{"compound": "the reaction Ru(CH2CHCHCH2)(PhEt)* → Ru(PhEt)* + CH2CHCHCH2* on Ru(0001) precovered with 3.8 NH per nm²", "system": "1.59 nm² cell, PhEt: ethylbenzene", "method": "harmonic transition-state theory on optB88-vdW//rev-vdW-DF2", "remark": "the same calculation in rev-vdW-DF2 missed its lab check on clean surfaces' barriers; the barrier may be far too high, as the path may not begin at the reactant's lowest pose; DFT didn't follow the whole path; may be too fast, as any rise to the separated fragments isn't counted", "decadic logarithm of the reactive sticking coefficient at 300 °C in the absence of blocking by the layer": 0.0}
{"compound": "MoOF4* → MoOF3* + F* on Mo(110) already carrying 3.6 × 10¹⁴ C2H5/cm²", "system": "supercell area of 1.12 nm²", "method": "harmonic transition-state theory on rev-vdW-DF2", "remark": "this method missed its lab check on clean surfaces' barriers; the barrier may be too high, as the path starts above the reactants' lowest state; may be too fast, as any rise to the separated fragments isn't counted", "decadic logarithm of the reactive sticking coefficient at 300 °C in the absence of blocking by the layer": 0.0}